Calculated properties

Compound  Space group  Case  Theory  Result
B₂NP  No. 160  +2% biaxial strain in the (0001) plane, other dimensions held  LDA  energy relative to the unstrained cell 11.39 meV/atom; mean in-plane stress, positive in tension 10.44 GPa
Ta2W3N5  Cm  -1.5% biaxial strain in the (010) plane  MACE-MPA-0 (machine-learned potential)  energy relative to the unstrained cell 9.310 meV/atom; mean in-plane stress, positive in tension -9.888 GPa
Cu₂InGaO₄  No. 164  +2.4% biaxial strain in the (0001) plane, other dimensions held  PBE+D4  energy relative to the unstrained cell 10.56 meV/atom; mean in-plane stress, positive in tension 5.735 GPa
FeCoNi  P2/m  -1.6% uniaxial strain along [001]  EAM (force field)  energy relative to the unstrained cell 2.355 meV/atom; uniaxial stress, positive in tension -4.307 GPa